According to rev-vdW-DF2, Sn₄SO₂Se₃Te₂ (Pm) (remark: doubtful: the cell and its end members may not have kept one structure) has an energy of mixing ΔE_mix (reference states: Sn₄S₃Se₃Te₂ and Sn₄O₃Se₃Te₂, both in space group Pm) of 12.98 meV/atom.